DFT results

Q: What does r²SCAN give for monoclinic Ta₂Au in C2/m?
A: The first-shell ⟨d⟩ at the Ta site is 2.961 Å.

Q: What does r2SCAN+D3(BJ) give for rhombohedral SrPdCl₆ in R3̄m?
A: The cell parameter along the c axis is 7.591 Å, the calculated density is 3.402 g/cm3 and the mean NN distance is 2.412 Å.

Task: estimate the HSE06+D3 result for monoclinic C₂₈H₁₀F₈Se₄ in P2₁/c (at the lattice parameters of C₂₈H₁₀F₈S₄).
Answer: mean NN distance 1.286 Å and mean bond length between the Se site and its 2 nearest neighbours 1.866 Å

Task: estimate the HSE06 result for Ba2ZnF6 in I4/mmm (-1% biaxial strain in the (110) plane).
Answer: calculated bandgap 7.21 eV

Task: estimate the MACE-MPA-0 (machine-learned potential) result for beta-cristobalite-type GeO2 in I-42d.
Answer: incompressibility 26 GPa
Experiment gives GeO2 (rutile structure, P42/mnm) a bulk modulus of 257.6 GPa (298 K, adiabatic).

Task: estimate the PBEsol result for BaFePtO6 in P-31c.
Answer: magnetic moment per atom 0.24 μ_B/atom

Task: estimate the SCAN result for orthorhombic NbW₂CN₂ in Amm2 (-1% uniaxial deformation along [100]).
Answer: N(E) within ~0.2 eV of E_F 0.303 states/eV per atom

Q: What does r²SCAN give for orthorhombic Ca₂VO₄ in Pbam (non-spin-polarized)?
A: The volume is 11.9 Å^3/atom.

Task: estimate the rVV10 result for monoclinic CI₃F₃Sn in C2/m.
Answer: volume 30.0 Å^3/atom

Task: estimate the PET-MAD-S 1.6 (machine-learned potential) result for chalcopyrite ZnSiAs₂ (+3.6% strain along the [001] axis, no transverse cell relaxation).
Answer: total energy per atom referenced to zero strain 9.052 meV/atom and uniaxial stress (tension positive) 3.698 GPa

Task: estimate the PBEsol result for orthorhombic Ru₂Ni₃ in Immm.
Answer: heat of formation 0.12 eV atom⁻¹

Q: What does PBEsol give for titanite-type CaGe₂O₅ in C2/c?
A: The electron band mass is 0.34 m0.

Task: estimate the HSE06 result for RbAlS2 in Immm.
Answer: volume 29.8 Å^3/atom

Q: What does HSE06 give for YScTl2Se4 in P-1 (P-1 order) (remark: doubtful: it includes the strain energy of another functional's geometry)?
A: The configurational energy (P2/m ordering taken as zero) is -2.735 meV/atom.

Task: estimate the PET-OMat-S (machine-learned potential) result for tetragonal SrCaTe₄ in P4/nbm (+1.6% uniaxial deformation along [110]).
Answer: total energy per atom referenced to zero strain 2.132 meV/atom and uniaxial stress (tension positive) 1.256 GPa

Q: What does PBEsol give for cubic Fe₇Ni in Fm3̄m (remark: not the ground state; doubtful)?
A: The heat of formation is 0.06 eV atom⁻¹.